Calculated properties

compound, symmetry, system, theory, remark, result
(101̄1) rhombohedral Tl₁₃Na₃K₈ surface, No. 166, "top layer half a layer of Na, then 2 K", r2SCAN, -, Δz of surface Na (positive away from the slab center) 0.09 Å
(112̄0) trigonal Cd₂TeSe surface, No. 156, "top layer Cd₂TeSe, then Cd₂TeSe, from the bulk band edges", r²SCAN+rVV10, -, conduction band minimum below the vacuum level 4.81 eV
monoclinic Zn₂Si₂AsP₃, No. 5, -, r2SCAN, -, volume 19.5 Å^3/atom
(132) orthorhombic Cd₃TeS₂ surface, No. 43, "top layer Cd₃TeS₂, then Cd₃TeS₂, from the bulk band edges", r²SCAN+rVV10, -, valence band maximum below the vacuum level 5.85 eV
rhombohedral Sr₆CaZrB₆O₁₈, No. 148, Al_Zr defect, r²SCAN with HSE06 band edges, further charges may be stable, number of unpaired electrons (q = 0) 1; number of unpaired electrons (q = -1) 0.00
TiₓTa₁₋ₓFe₂ (x = 0.25), No. 194, randomly substituted solid solution, r2SCAN, -, enthalpy of formation -0.11 eV/atom
monoclinic zirconia, -, "Ge diffusing interstitially, +4 charge state", r2SCAN, this method missed its lab check, barrier height for (1 0 0) in-plane migration 2.63 eV
(101) tetragonal PtPdCaGe₂ surface, No. 129, "top layer half a layer of Ca, then PdGe", r2SCAN, -, Δz of surface Ca (positive away from the slab center) -0.33 Å
Bi4CoAl7O18, P2, "(100) surface, ending in Bi over AlO2, from the bulk band edges", HSE06, -, valence band maximum below the vacuum level 5.70 eV
CdInI3, C2/m, -, r²SCAN+rVV10, -, computed lowest direct bandgap 2.39 eV; computed band gap including spin-orbit coupling 2.29 eV
m-hafnium oxide, -, nearest-neighbor Y_Hf–F_O pair, r2SCAN, -, "ΔE relative to the closest pair (lowest found, q = 0, d = 3.57 Å) 0.30 eV; ΔE relative to the closest pair (lowest found, q = 0, d = 3.73 Å) 0.34 eV; ΔE relative to the closest pair (lowest found, q = 0, d = 3.92 Å) 0.31 eV; ΔE relative to the closest pair (lowest found, q = 0, d = 4.28 Å) 0.34 eV; ΔE relative to the closest pair (lowest found, q = 0, d = 4.52 Å) 0.32 eV; ΔE relative to the closest pair (lowest found, q = 0, d = 4.77 Å) 0.30 eV"
monoclinic IrSrO₄, No. 15, -, r2SCAN, -, magnetization M 0.00 μB/atom
c-boron nitride, -, nearest-neighbor S_N–Mg_B pair, r2SCAN, -, "ΔE relative to the closest pair (lowest found, q = 0, d = 2.99 Å) -0.76 eV"
LiMn2O4, C2/m, "(110) surface, ending in Mn over Li, from the bulk band edges", r²SCAN+U, -, valence band maximum below the vacuum level 2.65 eV
trigonal Zn₂Sr₂O₂SeS, No. 156, "Fe_Zn defect, 1c site (2/3, 1/3, 0.26)", HSE06, -, (0/+1) thermodynamic transition level above the valence band edge 0.86 eV; (0/+1) thermodynamic transition level below the conduction band edge 2.24 eV
orthorhombic bismuth tantalate, -, Ta_Bi defect, r²SCAN with HSE06 band edges, -, (-2/-1) thermodynamic transition level above the valence band edge 3.69 eV; (-2/-1) thermodynamic transition level below the conduction band edge 0.76 eV